DFT-r2SCAN gives Ta3V3Si2 in R32 a cell volume per atom of 14.7 Å³ per atom.
DFT-r2SCAN predicts that neutral H at an interstitial site in monoclinic CrCo4 in C2/m (30 atoms per supercell) (remark: doubtful: the cells may be in different spin or electronic states, so their differences needn't come from the stated change) has a largest host-atom relaxation distance of 0.056 Å.
DFT-HSE06 predicts that Pt substituting for W in WAs2 in C2/m (5% Pt) has a density of states N(E) averaged over approximately E_F ± 0.4 eV of 0.251 states/eV per atom.
DFT-r2SCAN gives monoclinic Y2Sc3SiTe5 in C2/m a cell volume per atom of 28.7 Å³ per atom.
DFT-PBEsol gives a neutral S vacancy (next to 2 Ti and 1 Zr) in a sheet of Zr2TiS6 (27-atom cell) a total spin moment per cell of 2 μ_B and a largest local spin magnetic moment μ_spin of 0.470 μ_B.
DFT-HSE06 predicts that Nb substituting for W (next to 10 Si) in TaW3GeSi7 in P4mm (16.7% Nb) has a density of states N(E) averaged over approximately E_F ± 0.4 eV of 0.189 states/eV per atom.
DFT (LDA) gives the (110) surface of tetragonal ordered Ba0.5Sr0.5Te in P4/mmm (13.6 Å slab) an ionisation energy of 4.59 eV.
DFT-r2SCAN predicts that the (10-10) surface of hexagonal BaCrS3 in P6_3/mmc (17.1 Å slab) has a work function φ of 4.32 eV.
DFT-r2SCAN predicts that neutral O at an interstitial site in trigonal TaCrP in P31m (27 atoms per supercell) has a density of states N(E) averaged over approximately E_F ± 0.4 eV of 0.461 states/eV per atom, a spin polarization near the Fermi level of 4.23 %, a total spin moment per cell of 1.417 μ_B and a largest local spin magnetic moment μ_spin of 1.053 μ_B.
PET-OMat-S (machine-learned potential) gives orthorhombic WCoPt in Imm2 a G_VRH of 107.0 GPa, a Young's modulus (Voigt–Reuss–Hill average) of 281.9 GPa, a ν_VRH of 0.317, a longitudinal sound speed in the polycrystalline material of 4.801 km s⁻¹, a transverse sound velocity v_t of the polycrystalline aggregate of 2.483 km s⁻¹ and a θ_D from elastic constants of 343.7 K.
DFT-PBEsol gives a substitutional Cd impurity at the In site in orthorhombic Sc2InN3 in Pmmm (sublattice concentration 1/4) a calculated max. energy gap near E_F of 0.522 eV and a calculated energy separation between the highest filled and lowest empty states of 0.000 eV.
EV93 gives the (101) surface of AuCuIn4 in P4/mmm (14.8 Å film) a work function φ of 3.51 eV.